Computed values

At the DD-r2SCAN level, a gallium atom occupying a silicon lattice site in α-quartz SiO2 (total magnetic moment 2 μB for q = +1 and 1 μB for q = 0, metastable configuration at q = 0) (remark: such barriers missed their lab check, and real ones can be far lower) shows a ΔE_b for h⁺ capture (Marcus), initial charge state 0 of 0.01 eV.
According to HISS, a selenium atom occupying a nitrogen lattice site in β-Si3N4 (N sublattice position coordinated by 3 Si atoms, mean separation 1.74 Å, total spin magnetization 1 μB (charge state -2), 0 μB (charge state -3)) (remark: it has rearranged away from the named sites; one charge is never the lowest (negative U); the carrier changes its orbital on the way; one vibration describes it poorly; such barriers missed their lab check, and real ones can be far lower) has an electron capture barrier from Marcus theory (initial charge state -2) of 0.01 eV.
According to r2SCAN meta-GGA, a substitutional tin impurity neighboring the hydrogen interstitial in Si-I (total spin moment of 1 μB in the 0 charge state and 0 μB in the -1 charge state) (remark: one charge is never the lowest (negative U); such barriers missed their lab check, and real ones can be far lower) has an electron capture barrier from Marcus theory (initial charge state 0) of 0.28 eV and a ΔE_b for h⁺ capture (Marcus), initial charge state -1 of 0.24 eV.
At the HISS level, a substitutional niobium impurity in diamond-cubic Ge (Fd-3m) (total spin moment of 1 μB in the 0 charge state and 2 μB in the -1 charge state) (remark: such barriers missed their lab check, and real ones can be far lower) shows a ΔE_b for h⁺ capture (Marcus), initial charge state -1 of 0.41 eV.
According to DD-r2SCAN, a potassium atom occupying a gallium lattice site in wurtzite GaN (total spin moment of 1 μB in the +1 charge state and 2 μB in the 0 charge state) (remark: the spin is unsure; may be a broken-symmetry spin state; other motions may carry the capture; such barriers missed their lab check, and real ones can be far lower) has an electron capture barrier from Marcus theory (initial charge state +1) of 1.50 eV.
At the DD-r2SCAN level, Se on O's site in monoclinic HfO2 (P21/c) (on the O site with 3 Hf neighbours at a mean 2.08 Å, net spin 0 μB at charge +2 and 1 μB at charge +1) (remark: it has rearranged away from the named sites; a lower electronic state was found; one charge is never the lowest (negative U); such barriers missed their lab check, and real ones can be far lower) shows an electron capture barrier from Marcus theory (initial charge state +2) of 0.30 eV.
At the r2SCAN meta-GGA level, Be on C's site in 4H-SiC (P63mc) (on the quasi-cubic site of C, net spin 2 μB at charge 0 and 1 μB at charge -1) (remark: the same atoms are lower as another defect; the spin is unsure; such barriers missed their lab check, and real ones can be far lower) shows an electron capture barrier from Marcus theory (initial charge state 0) of 0.48 eV and a ΔE_b for h⁺ capture (Marcus), initial charge state -1 of 0.50 eV.
According to DD-r2SCAN, a palladium atom occupying a silicon lattice site in zinc-blende SiGe (ordered compound, not a random alloy, M_tot(q = 0) = 0 μB, M_tot(q = -1) = 1 μB) (remark: the same atoms are lower as another defect; the spin is unsure; the carrier changes its orbital on the way; such barriers missed their lab check, and real ones can be far lower) has an electron capture barrier from Marcus theory (initial charge state 0) of 0.12 eV.
According to HSE06 hybrid DFT, an arsenic atom occupying an oxygen lattice site in β-Ga2O3 (O sublattice position coordinated by 4 Ga atoms, mean separation 2.01 Å, total spin magnetization 0 μB (charge state +5), 1 μB (charge state +4)) (remark: it has rearranged away from the named sites; the same atoms are lower as another defect; one charge is never the lowest (negative U); an unsure charge correction; the carrier changes its orbital on the way; the host also self-traps holes; from an extrapolated curve; such barriers missed their lab check, and real ones can be far lower) has a ΔE_b for h⁺ capture (Marcus), initial charge state +4 of 0.05 eV.